Computed values

| Compound | Space group | Case | Functional | Remark | Result |
|---|---|---|---|---|---|
| titanium disilicide | Fddd, orthorhombic | solute Os atoms, rich limits set by the pure elements or spontaneous vacancies, ignoring other compounds | PBEsol on r2SCAN geometries | not checked against measurements | activation energy for interstitial diffusion at equilibrium under Ti-rich conditions, referenced to the most stable site 2.83 eV; activation energy for interstitial diffusion at equilibrium under Si-rich conditions, referenced to the most stable site 4.84 eV |
| tantalum nitride | P6̄2m, hexagonal | solute Zn atoms, rich limits set by the pure elements or spontaneous vacancies, ignoring other compounds | r2SCAN meta-GGA | not checked against measurements; may not be converged with the cell's size; this route is in doubt | activation energy for interstitial diffusion at equilibrium under Ta-rich conditions, referenced to the most stable site 7.49 eV; activation energy for interstitial diffusion at equilibrium under N-rich conditions, referenced to the most stable site 10.19 eV |